formula & space group & method & average Ba-site bond length (6 nearest neighbors) [Å] \\
\hline
Ba$_2$CaSnTe$_4$ & P2/m & DFT (PBEsol) & 3.429 \\
Ba4As2ClBr & P2/m & DFT (r2SCAN) & 3.365 \\